DFT results

[r2SCAN+D3(BJ)] Cs2BrI(110) surface (P4/mmm), 15.5 Å thick: VBM depth below vacuum = 5.33 eV
[GGA-PBE] ScInN2(11-20) surface (R-3m), 8.1 Å thick: VBM depth below vacuum = 3.72 eV
[r²SCAN] calcium hydride (CaH2) (Fm-3m), (110) face, 5.7 Å thick: VBM depth below vacuum = 3.35 eV
[r²SCAN] Ga2Al3As5 (Cm), (11-20) surface, 8.0 Å film: VBM depth below vacuum = 5.49 eV
[GGA-PBEsol] ScInO3(0001) surface (R-3), 19.1 Å thick: VBM depth below vacuum = 6.32 eV
[GGA-PBE] hexagonal Li3Sb (P63/mmc), (0001) surface, 8.3 Å film: VBM depth below vacuum = 3.14 eV [experimental value: Li3Sb (α, Na3As type, P63/mmc): ionisation energy 3.9 eV (photoemissive threshold)]
[RPBE+D3] K4BePAs(11-20) surface (R3m), 11.3 Å thick: VBM depth below vacuum = 2.59 eV
[HSE] Ga6Te3Se2S, sheet (remark: doubtful): VBM depth below vacuum = 5.49 eV
[r2SCAN+rVV10] Ga2SeS (P63mc), 2D slab, 1 ML (remark: doubtful): VBM depth below vacuum = 6.18 eV
[GGA-PBEsol] silicon (Si), (001) face, hydrogen-terminated film, 8.2 Å thick: VBM depth below vacuum = 5.14 eV
[GGA-PBE] InGaAs2(100) surface (C2), 21.1 Å thick: VBM depth below vacuum = 4.86 eV
[r2SCAN+D3(BJ)] AgP2VSe6 (C2), sheet, 2 layers (remark: doubtful: the cells may differ in a second way, such as a distortion that only some of them made, so their differences needn't come from the stated change): VBM depth below vacuum = 5.60 eV